DFT results

crystal & space group & system & method & remark & result \\
\hline
InGaZnO$_{4}$ (amorphous, low density, 5.24 g/cm³) & - & O atom (of a hydroxyl; neighbours In at 2.11 Å (which has 5 O), Zn at 2.17 Å (4 O), Zn at 2.19 Å (4 O); H at 0.973 Å; 0.97 Å from the defect) at interstitial H (charge +1; as a hydroxyl; nearest metals In at 2.6 Å, Zn at 2.7 Å, Zn at 2.7 Å, Zn at 2.7 Å and Ga at 3.3 Å) & LAK on r2SCAN geometries & such values missed their lab check; a learned potential made the glass & quadrupole coupling C_Q of ¹⁷O -5.98 MHz; field-gradient asymmetry η 0.56 \\
the reaction CH3C(O)CHC(CH2)O* → CH3C(O)CHCCH2* + O* on Al/Sc-terminated Al3Sc(111) & - & - & RPBE//rev-vdW-DF2 & not checked against measurements & reaction energy (each species adsorbed separately) -1.26 eV \\
Pt-Al compound PtAl & P2$_{1}$3 & free-standing [111] nanowire (d = 1.46 nm), 98 atoms per unit cell, composition Al$_{49}$Pt$_{49}$, T = 300 K, transport along the wire axis & DFT-r2SCAN & not checked against measurements; the k-mesh may miscount a channel & ballistic conductance (Fermi level shifted by -0.2 eV) 6.84 G₀; ballistic conductance (Fermi level shifted by -0.1 eV) 6.97 G₀; ballistic conductance (Fermi level shifted by +0.1 eV) 5.80 G₀; ballistic conductance (Fermi level shifted by +0.2 eV) 7.30 G₀ \\
molybdenite (molybdenum disulfide) & P6$_{3}$/mmc & silver on the molybdenum site & DD-RSH-CAM & - & distance from the Ag atom to its nearest neighbour, S (charge 0) 2.47 Å; displacement of the Ag atom from the lattice site (charge 0) 0.19 Å; distance from the Ag atom to its nearest neighbour, S (charge -1) 2.46 Å; displacement of the Ag atom from the lattice site (charge -1) 0.28 Å; distance from the Ag atom to its nearest neighbour, S (charge -2) 2.50 Å; displacement of the Ag atom from the lattice site (charge -2) 0.27 Å \\
supported Mn cluster of 6 atoms on α-SiO$_{2}$(101) (cristobalite) with 4.9 single SiOH/nm² & - & lowest-energy geometry found, no chemical reaction with the support & DFT-PBEsol & the same calculation in r2SCAN+rVV10 missed its lab check; may include a change of the surface itself; a much lower form may have been missed; rests on an intact structure that is metastable against reacting with the surface; the flat form may be barely stable, or a saddle; its magnetic state differs between methods; the flat form isn't level & binding energy per atom against isolated adatoms (positive if bound) 1.55 eV; energy to detach one atom as an isolated adatom 2.59 eV; binding energy per atom against free atoms (positive if bound) 2.04 eV; energy to split into adsorbed clusters of 4 and 2 atoms 4.14 eV; energy to split into adsorbed clusters of 3 and 3 atoms 4.72 eV \\
wet-etch step in which aqueous F⁻ with NH$_{4}$⁺ cleaves the Si-Si bond of Si(SiH$_{3}$)F$_{2}$-SiH$_{3}$ (cluster model of Si) & - & associative mechanism, 3 additional explicit waters, preformed etchant complex at 1 mol/L & r2SCAN-D4/SMD//B3LYP-D4 & this method missed its lab check; in ωB97M-V/SMD it lies below a neighboring minimum, so is no barrier from that side & Gibbs energy of the third transition state relative to the separated reactants (2 H transfers, 25 °C) 28.1 kJ/mol \\
zinc-blende ZnS & - & vacancy–hydrogen complex (V$_\text{Zn}$–H$_\text{i}$), lowest-energy structure taken separately for each charge & DFT-r2SCAN & not checked against measurements & relaxation volume (charge -1, Fermi level at the valence band top) -5.0 Å³; relaxation volume (charge -1, Fermi level at the conduction band bottom) -14.4 Å³; slope of the formation energy with tensile biaxial strain in the (001) plane (charge -1, Fermi level at the valence band top) 20 meV/%; slope of the formation energy with tensile strain under uniaxial stress along [110] (charge -1, Fermi level at the valence band top, minimum over orientations) 3 meV/%; slope of the formation energy with tensile strain under uniaxial stress along [110] (charge -1, Fermi level at the valence band top, maximum over orientations) 17 meV/% \\
CH$_{3}$-terminated Si(111) (one CH$_{3}$ per surface Si atom) & - & surface Si atom (bonded to 3 Si, and to O of the adsorbate; 2.7 Å below the adsorbate-free surface's top heavy atom) beside reacted H2O2 (split into H2O (with no bond to the surface) and O (on Si)), surface coverage 0.87 nm⁻² & r2SCAN+rVV10 & other products may be lower & shortest bond length Si-Si 2.32 Å; longest bond length Si-Si 2.36 Å; bond length Si-O (to the adsorbate) 1.65 Å \\
an O vacancy near the interface of SiO2 on 4H-SiC(1-100) & - & 4.6 Å into the amorphous SiO2 from interface 2, at a site bonded to 2 Si & DFT-HSE06 & one site in one model; one charge is only metastable; this method missed its lab check & transition level above valence band of 4H-SiC (0/-1) 3.41 eV; transition level below conduction band of 4H-SiC (0/-1) -0.28 eV; transition level above valence band of amorphous SiO2 (0/-1) 5.79 eV; transition level below conduction band of amorphous SiO2 (0/-1) 1.68 eV; transition level above valence band of 4H-SiC (-1/-2) 3.84 eV; transition level below conduction band of 4H-SiC (-1/-2) -0.70 eV \\
amorphous indium gallium zinc oxide with an atomic ratio of In:Ga:Zn = 2:1:2 & - & O atom (bonded to 1 In, 1 Ga and 1 Zn; 3.71 Å from the defect) at an O vacancy (charge 0; the missing O was bonded to 3 In; nearest metals In at 1.8 Å, In at 1.9 Å, In at 2.5 Å, In at 3.2 Å and Zn at 3.5 Å) & LAK on r2SCAN geometries & such values missed their lab check; a learned potential made the glass & quadrupole coupling C_Q of ¹⁷O 3.57 MHz \\
the reaction Al(N(CH3)2)(Me-amd)* → Al(N(CH3)2)* + Me-amd* on Al/Ni-terminated NiAl(110) & - & Me-amd: N,N'-dimethylacetamidinate & optB88-vdW//rev-vdW-DF2 & this method puts whole depositions too far uphill & reaction energy (each species adsorbed separately) 0.98 eV \\
Zr5ZnSb3 & P63/mcm & r2SCAN structure & DFT-PBEsol & - & ballistic conductance per area (across the (0001) plane) 0.301 ×10¹⁵ S/m²; ballistic conductance per area (across the (10-10) plane) 0.262 ×10¹⁵ S/m²; ballistic conductance per area (across the (11-20) plane) 0.262 ×10¹⁵ S/m²; ballistic conductance per area (across the (10-11) plane) 0.303 ×10¹⁵ S/m² \\
Si-O bond-breaking step in the aqueous etch of Si(OSiH$_{3}$)$_{2}$(CH$_{3}$)-OSiH$_{3}$ (cluster model of an organosilicate low-k dielectric) by water aided by ethylenediamine & - & plus 3 explicit H2O, etchant conc. 1 M, proceeding associatively & ωB97M-V/SMD//B3LYP-D4 & this method missed its lab check & electronic energy of the reactant complex relative to the separated reactants -32.9 kJ/mol; electronic energy of the first transition state relative to the separated reactants (Si-O forms and H transfer) -7.2 kJ/mol; electronic energy of the intermediate relative to the separated reactants (adduct) -37.8 kJ/mol; electronic energy of the second transition state relative to the separated reactants (Si-O breaks) -25.8 kJ/mol; electronic energy of the product complex relative to the separated reactants -53.7 kJ/mol \\
the gas-phase protolysis Ir(CH2CHCH2)(CO)3 + N2H4 → Ir(NH2NH)(CO)3 + CH3CHCH2 & - & - & ωB97M-V//ωB97X-D3(BJ) & this method missed its lab check on transition metals' reaction enthalpies & reaction enthalpy at 298 K 27.1 kJ/mol; Gibbs energy of reaction at 100 °C and 1 bar 15.7 kJ/mol; Gibbs energy of reaction at 200 °C and 1 bar 12.5 kJ/mol; Gibbs energy of reaction at 300 °C and 1 bar 9.2 kJ/mol; Gibbs energy of reaction at 400 °C and 1 bar 5.9 kJ/mol \\
removal of CO from gaseous FeBr(CO)$_{4}$ to leave FeBr(CO)$_{3}$ & - & - & ωB97M-V//ωB97X-D3(BJ) & not checked against measurements; a ground state's spin is unsure & bond dissociation energy at 0 K 0.89 eV \\
(110)-twinned MnP-type NiSi with Ni replaced by Ru at the twin boundary & - & with 2.94 solute atoms per square nanometre & DFT-r2SCAN & - & shortest Ru-Si distance 2.34 Å; shortest Ru-Ni distance 2.65 Å; Bader charge of the Ru solute -0.97 e; expansion normal to the boundary, relative to the clean one 0.07 Å \\